Formula & Symmetry & Case & Functional & Frequency of the lowest Γ-point optical mode (negative values denote imaginary frequencies) [cm-1] \\
\hline
AsCa$_{4}$KO$_{3}$ & P-6m2 & - & MACE-MPA-0 (machine-learned potential) & -47.55 \\
PbAl2TiO6 & P4/mmm & - & DFT-PBE & -390.3 \\
Ni3Sb & Pm-3m & - & PET-OMat-S (machine-learned potential) & 140.8 \\
O$_{5}$TiW & Amm2 & - & PET-OMat-S (machine-learned potential) & -364.4 \\
1T-TaSe2 & P-3m1 & -2% biaxial strain in the (0001) plane & optB88-vdW & 142.4 \\
SrCaSn2O6 & P4/mmm & - & MACE-MPA-0 (machine-learned potential) & -127.7 \\
InN$_{3}$Sc$_{2}$ & Immm & - & DFT (LDA) & 140.9 \\
Y2AlVO7 & Cm & - & PET-OMat-S+D3(BJ) (machine-learned potential) & 117.2 \\
molybdenum disulfide & - & two-dimensional structure, uniaxial strain of +1.6% in the sheet plane, transverse to the shortest primitive vector, no Poisson relaxation & GFN1-xTB (tight binding) & 236.2 \\
titanium monosilicide & Cmmm & +2% axial strain along [100] at fixed cross-section & DFT (LDA) & 139.5 \\
marcasite-type RuAs2 & Pnnm & +1.5% uniaxial strain along [010], other dimensions held & SevenNet-l3i5 (machine-learned potential) & 85.80 \\
wurtzite zinc oxide & P6$_{3}$mc & sheared by +5.4% between the [0001] and [11-20] axes & DFT-PBE & 90.38 \\